PbPa₂O₆ (I4/mmm); r2SCAN; density 10.09 g/cm³; energy above competing phases 19 meV/atom; cohesive energy 6.92 eV/atom
Cs₂AgTaTe₄ (Fddd); r²SCAN+rVV10; density 5.50 g/cm³; cohesive energy 3.68 eV/atom
Li2AcInSe4 (P3121); r2SCAN; density 5.19 g/cm³; energy above competing phases 70 meV/atom; cohesive energy 3.87 eV/atom
MnFeCo₄AlSi (P4/mmm); r2SCAN; density 7.51 g/cm³; energy above competing phases 10 meV/atom; cohesive energy 4.81 eV/atom; states at Fermi level 0.24 per eV per atom
Ti4N3 (C2/m); r2SCAN; density 5.15 g/cm³; energy above competing phases 1 meV/atom; cohesive energy 6.50 eV/atom; states at Fermi level 0.48 per eV per atom
Nb4Se9I4 (P4/nmm); r²SCAN+rVV10; density 5.00 g/cm³; energy above competing phases 85 meV/atom; cohesive energy 4.05 eV/atom
CsCu₃O₄ (Cmmm); r2SCAN; density 4.42 g/cm³; energy above competing phases 63 meV/atom; cohesive energy 3.86 eV/atom; states at Fermi level 0.03 per eV per atom
BiSbS3 (P213); r²SCAN+rVV10; density 5.25 g/cm³; cohesive energy 3.18 eV/atom
Pb₂HgCrO₆ (P-1); r²SCAN+rVV10; density 7.75 g/cm³; energy above competing phases -4 meV/atom; cohesive energy 4.23 eV/atom
Na4Cr5O10 (C2/m); r²SCAN+U; density 4.21 g/cm³
MgSb₂ (Immm); r²SCAN+rVV10; density 5.73 g/cm³; energy above competing phases 140 meV/atom; cohesive energy 2.60 eV/atom; states at Fermi level 0.37 per eV per atom
Sr₂GeVO₆ (I4/mmm); r²SCAN+U; density 5.81 g/cm³; energy above competing phases 47 meV/atom